Computed values

1. C16H22Br6F2As2Sn (P-1): HSE06+D3(BJ) me* 1.56 m₀
2. Au2AlGaO4 (R-3m): r2SCAN+D3(BJ)-ATM me* 0.47 m₀
3. KAlSe2 (#140), under biaxial strain of +2.4% in the (001) plane, other dimensions fixed: r²SCAN me* 0.24 m₀
4. α-vanadium pentoxide, under +4.5% shear between [001] and [010]: MS-PBEl me* 2.82 m₀
5. K2BaSiSe4 (#121): rSCAN me* 0.31 m₀
6. K2CdTiO4 (#82), under +1.12% shear between [001] and [110]: HSE06 (remark: doubtful: it relaxed to a cell whose proportions differ from the given one's by over 8%) me* 0.65 m₀
7. NaCl (sodium chloride) (#160), (11-20) plane strained biaxially by -3%: GGA-PBEsol me* 0.47 m₀
8. GeIBr2 (#12): rev-vdW-DF2 (remark: doubtful) me* 1.05 m₀
9. Cu2SO3 (P21/c), +0.8% biaxial strain in the (010) plane: GGA-PBEsol me* 1.71 m₀
10. K4WO5 (#79), under biaxial strain of +2% in the (110) plane, other dimensions fixed: r2SCAN-L me* 0.72 m₀
11. Li2SnGeS4 (#8): SCAN+rVV10 me* 0.42 m₀
12. Tl3Bi3Te5Se (#8): HSE06 me* 0.13 m₀
13. C16H4I4N4 (P-1), at 1.5 GPa: rVV10 (remark: doubtful) me* 2.81 m₀
14. delafossite ScCuO2 (#166), under biaxial strain of +4.5% in the (0001) plane, other dimensions fixed: GGA-PBEsol me* 0.76 m₀
15. CdSbO2F (P21/m): r2SCAN+D3(BJ) me* 1.17 m₀
16. C2H8BrN (#12): HSE06+D3 me* 0.88 m₀